Computed values

Q: What does r2SCAN give for NbNaO2 (space group #194)?
A: The electron polaron mass is 1.8 m_0.

Q: What does r2SCAN give for SrBi4Si3O13 (space group P63)?
A: The electron polaron mass is 10 m_0.

Task: estimate the r2SCAN result for gamma-TaON.
Answer: electron polaron mass 1.9 m_0

Task: estimate the r2SCAN result for WO3 (space group #14).
Answer: electron polaron mass 1.4 m_0 and polaron effective mass mp* (holes) 14 m_0

Task: estimate the r2SCAN+rVV10 and r2SCAN result for BiAgBaSe3 (space group #11).
Answer: electron polaron mass 0.47 m_0

Q: What does r2SCAN give for CuScOTe (space group P4/nmm)?
A: The electron polaron mass is 2.5 m_0.

Task: estimate the r2SCAN result for Pr2SiO4CN2 (space group #2).
Answer: electron polaron mass 3.4 m_0

Task: estimate the r2SCAN result for ZrSrBaO4 (space group #107).
Answer: electron polaron mass 2.4 m_0

Q: What does r2SCAN give for Ga2SrS4 (space group #70)?
A: The electron polaron mass is 1.1 m_0 and the polaron effective mass mp* (holes) is 1.9 m_0.

Q: What does r2SCAN give for Ca2LiSiN3 (space group #14)?
A: The electron polaron mass is 3.6 m_0.

Task: estimate the r2SCAN result for CuPS3 (space group P42/mnm).
Answer: electron polaron mass 4.1 m_0 and polaron effective mass mp* (holes) 2.0 m_0

Q: What does r2SCAN give for monoclinic VInO4 (space group #12)?
A: The electron polaron mass is 13 m_0 and the polaron effective mass mp* (holes) is 13 m_0.